First-principles data

| Compound | Symmetry | Theory | Remark | Result |
|---|---|---|---|---|
| Ir2O2F3 | No. 15 | r²SCAN | may be too low, without LO-TO splitting | highest phonon frequency 785 cm-1 |
| CrSnVO6 | No. 102 | r2SCAN+U and HSE06 | - | largest longitudinal e 1.00 C/m²; largest longitudinal d 3.6 pC/N; largest shear d 7.4 pC/N; size of hydrostatic d 3.6 pC/N; largest longitudinal g 11.0 mV m/N; largest thickness coupling k2 0.9 % |